DFT results

* FeAgNi [I4mm]: PBEsol volume 13 Å³/atom
* Ti2Pt [I4/mmm]: HSE06 volume 16 Å³/atom